{"compound": "Co8NiB2Si4", "space_group": "I-42m", "method": "MS0", "density of electronic states g(E) within roughly 0.4 eV on either side of the Fermi level [states/eV per atom]": 0.707}
{"compound": "N2OZr6", "space_group": "Pnnm, orthorhombic", "system": "neutral O vacancy (V_O), 36-atom supercell", "method": "DFT-PBEsol", "density of electronic states g(E) within roughly 0.4 eV on either side of the Fermi level [states/eV per atom]": 0.713}
{"compound": "FeAl6Ge2 (iron aluminum germanide)", "space_group": "P31m, trigonal", "method": "DFT (r2SCAN)", "remark": "doubtful", "density of electronic states g(E) within roughly 0.4 eV on either side of the Fermi level [states/eV per atom]": 0.284}
{"compound": "BaPdGe (barium palladium germanide)", "space_group": "P213, cubic", "method": "DFT-PBEsol", "density of electronic states g(E) within roughly 0.4 eV on either side of the Fermi level [states/eV per atom]": 0.335}
{"compound": "Ti3Pd5", "space_group": "P4/mmm", "system": "Nb substituting for Pd (next to 9 Pd and 5 Ti), 1 in 20", "method": "DFT (r2SCAN)", "density of electronic states g(E) within roughly 0.4 eV on either side of the Fermi level [states/eV per atom]": 0.784}
{"compound": "Ba2CuN2 (barium copper nitride)", "space_group": "I4/mmm, tetragonal", "system": "neutral O interstitial (O_i), 25-atom supercell", "method": "HISS", "density of electronic states g(E) within roughly 0.4 eV on either side of the Fermi level [states/eV per atom]": 0.401}
{"compound": "CSi4Sn3", "space_group": "Pmm2, orthorhombic", "method": "DFT (r2SCAN)", "density of electronic states g(E) within roughly 0.4 eV on either side of the Fermi level [states/eV per atom]": 0.144}
{"compound": "NiAl2O4 (nickel aluminum oxide)", "space_group": "I41/amd, tetragonal", "system": "W substituting for Ni (W_Ni), 1 out of 4", "method": "DFT (LDA)", "density of electronic states g(E) within roughly 0.4 eV on either side of the Fermi level [states/eV per atom]": 0.568, "spin polarisation near the Fermi level [%]": -66.05, "total spin magnetic moment of the cell [μB]": 4.028, "maximum site-projected spin moment [μB]": 1.249}
{"compound": "1T'-TaTe2", "system": "Se substituting for Te (Se_Te) (site 3 of 3), 1 out of 18", "method": "rev-vdW-DF2", "density of electronic states g(E) within roughly 0.4 eV on either side of the Fermi level [states/eV per atom]": 0.405}
{"compound": "SrNiSi2 (strontium nickel silicide)", "space_group": "P21/m, monoclinic", "method": "DFT (r2SCAN)", "density of electronic states g(E) within roughly 0.4 eV on either side of the Fermi level [states/eV per atom]": 0.428}
{"compound": "TiNi2Te3 (titanium nickel telluride)", "space_group": "P21/m, monoclinic", "method": "DFT (LDA)", "density of electronic states g(E) within roughly 0.4 eV on either side of the Fermi level [states/eV per atom]": 0.810}
{"compound": "MgPd2Ag", "space_group": "P4/mmm", "system": "neutral Ag-on-Mg antisite, 32-atom cell", "method": "hybrid DFT (HSE06)", "density of electronic states g(E) within roughly 0.4 eV on either side of the Fermi level [states/eV per atom]": 0.226}